First-principles data

crystal	space group	system	functional	remark	concentration of defects at which the phonon thermal conductivity at 300 K falls by 10% [cm^-3]	concentration of defects at which the phonon thermal conductivity at 300 K falls by 50% [cm^-3]
3C-SiC	F-43m	interstitial Al, charge +3, no free-carrier scattering	HSE06 (partly with r2SCAN force constants) + T-matrix and Boltzmann transport	the same calculation in r2SCAN missed its lab check on dopants that give free carriers; the defect's scattering is probably a little low; may not be converged in the phonon mesh	6.6e+18	1.4e+20